First-principles data

## monoclinic ordered Ta0.25Nb0.75As0.5Sb0.5 (space group Cm)
PET-OMAD-S (machine-learned potential) results
modulus of rigidity (Hill average): 70.23 GPa
Hill-averaged Young's modulus: 181.7 GPa